Computed values

titania (TiO2) (I4_1/amd), same cell size and shape as HfO2 by GLLB-SC → m_e* 1.11 m0 [lab value: unstrained TiO2 (anatase, I41/amd): electron mass 1 m_e (single crystal)]
magnesium hafnate (MgHfO3) (P4mm) by r2SCAN → m_e* 0.43 m0
Ga4AlBN6 (P3m1) by r2SCAN → m_e* 0.27 m0
AlNO4 (P3_121), applied [0001]–[1-100] shear of +1.5% by r2SCAN → m_e* 0.58 m0
LiTe2Y (R3m) by WC → m_e* 2.44 m0
CuNaO (P4/mmm) by PBEsol → m_e* 0.54 m0
BaPbZr2O6 (Amm2) by AM05 → m_e* 0.60 m0
Mg4CBr4 (I4/mmm), at 6 GPa by PBE → m_e* 0.15 m0
N2OSiSn (Cc) by mBJ → m_e* 0.48 m0
SrMgSe2 (P4/mmm) by PBEsol → m_e* 0.12 m0
alpha-trisilicon tetranitride (P31c) by GLLB-SC → m_e* 0.42 m0 [lab value: Si3N4 (amorphous): electron mass 0.5 m_e (film, approximate value)]
NbO6Pb2Sc (Amm2), ε_biax = -1.5% in the (001) plane, all other strains zero by PBEsol (remark: doubtful) → m_e* 1.01 m0
Ga5AlN6 (R3), +0.5% uniaxial strain along [0001] by PBEsol → m_e* 0.20 m0
H6Na3O7Ta (R3), ε_biax = +2.4% in the (0001) plane by PBE → m_e* 0.55 m0
Na2Se2Zn (Ibam), same cell size and shape as Na2ZnS2 by PBE → m_e* 0.19 m0
Al4PAs2Sb (Pm), +2.4% uniaxial strain along [001] by PBEsol → m_e* 0.24 m0
CaSnPbCl6 (P312) by PBEsol → m_e* 0.61 m0
potassium fluoride (KF) (Fm-3m) by MS2 → m_e* 0.54 m0
Al2BiLaO6 (P4/mmm) by LAK → m_e* 0.46 m0
In3GaSe4 (P3m1), -1.5% uniaxial strain along [1-100] by PBE+D3(BJ) → m_e* 0.08 m0
CuTe2I (P21/c), +2.25% shear strain between [001] and [010] by PBE+D3(BJ) (remark: doubtful: it relaxed to a cell whose proportions differ from the given one's by over 8%) → m_e* 0.46 m0
GaIn2N4Y (Pm), P = 6 GPa by PBEsol → m_e* 0.13 m0
CsF6HfK (P3m1) by WC → m_e* 0.70 m0
tin monocarbide (SnC) (F-43m), same cell size and shape as TiC by MS2 → m_e* 0.31 m0
AlLaO6ScY (R3), ε_biax = +2.4% in the (10-10) plane, all other strains zero by r2SCAN (remark: doubtful) → m_e* 3.99 m0
Cl6TeTl2 (Fm-3m), ε_biax = +1.5% in the (001) plane by LDA → m_e* 0.43 m0
KO4ScSi (P6_3) by WC → m_e* 0.54 m0
OTe2Y2 (P-6m2) by PBE → m_e* 0.48 m0
ordered Hf0.25Ti0.75O2 (Cmmm), ε_biax = +3% in the (100) plane, all other strains zero by GFN1-xTB (tight binding) → m_e* 1.65 m0
w-BN (P63mc), +3% uniaxial strain along [0001] by PBE → m_e* 0.42 m0
ordered Sn0.75Ge0.75Si1.5N4 (P1), ε_biax = -2.25% in the (010) plane by r2SCAN → m_e* 0.36 m0
ordered Ge0.75Si0.25O2 (C2), +2% [100] uniaxial strain by PBE → m_e* 0.53 m0